r2SCAN ΔSCF on r2SCAN+rVV10 geometries predicts that a surface W atom (bonded to O and 10 W, and to O of the adsorbate; 1.2 Å below the adsorbate-free surface's top heavy atom) beside the adsorbed product of the step H2O → OH* + H* (H2O dissociates at a bond to H) on W(110)-(2×1) with 0.5 ML of O in threefold hollow sites (surface coverage 0.88 nm⁻²) (remark: its lab check passed, but had no case like this; the product may have lower forms) has a W 4f7/2 binding energy (referenced to the Fermi level, calibrated to one measured line) of 31.74 eV, an EB(W 4f7/2) − EB(substrate W 4f7/2) of 0.35 eV, an initial-state contribution to the substrate-referenced tungsten 4f7/2 binding-energy shift of 0.47 eV and a W 4f7/2 core-level shift from the substrate line (final-state part only) of -0.12 eV.